First-principles data

## host Si-O bond close to the interface of an amorphous La2O3 film on amorphous SiO2, 2.7 Å into the amorphous SiO2 from interface 1, total charge 0, reaction: Si-O + HCl → Si-Cl + H-O
r²SCAN+rVV10 results
remark: one path at one site in one model; not checked against measurements
energy of the initial state with respect to the neutral site plus free HCl: -0.45 eV
saddle-point energy relative to the neutral site and HCl at infinite separation: 2.46 eV
final-state energy on the reaction path, measured from the unreacted neutral site and isolated HCl: -0.94 eV

## a regular Ga-O bond near the interface of amorphous SiO2 on β-Ga2O3(-201), 0.0 Å into the β-Ga2O3 from interface 1, total charge 0, reaction: Ga-O + HCl → Ga-Cl + H-O
r²SCAN+rVV10 results
remark: one path at one site in one model; the bonds that change differ from those named; not checked against measurements
energy of the initial state with respect to the neutral site plus free HCl: 0.06 eV
saddle-point energy relative to the neutral site and HCl at infinite separation: 1.46 eV
final-state energy on the reaction path, measured from the unreacted neutral site and isolated HCl: -0.12 eV